{"compound": "Rh2In3", "space_group": "P-3m1, #164", "system": "(0001) facet, d_slab = 10.9 Å", "method": "DFT-PBEsol", "calculated bandgap [eV]": 0.00}
{"compound": "NbRu2Al", "space_group": "P4/mmm, #123", "method": "r2SCAN+rVV10", "calculated bandgap [eV]": 0.00}
{"compound": "LaPdAuGe2", "space_group": "P4/nmm, #129", "system": "(100) facet, d_slab = 8.8 Å", "method": "vdW-DF-cx", "calculated bandgap [eV]": 0.00}
{"compound": "Ba2Ag2Sn", "system": "(010) film, about 13 Å thick (on the ordered crystal's own axes)", "method": "DFT-HSE06", "calculated bandgap [eV]": 0.00}
{"compound": "Mo3CoNi2Si3", "space_group": "Imm2", "system": "(100) surface, 7.4 Å film", "method": "DFT-HSE06", "calculated bandgap [eV]": 0.00}
{"compound": "IrB", "space_group": "Pnma, #62", "method": "HSEsol", "calculated bandgap [eV]": 0.00}
{"compound": "CrZn4", "space_group": "I4/m", "system": "(110) surface, 4.2 Å film", "method": "HSE12s", "calculated bandgap [eV]": 0.00}
{"compound": "LiSrZnF6", "space_group": "P312", "system": "(11-20) surface, 7.7 Å film", "method": "DFT-HSE06", "calculated bandgap [eV]": 0.00}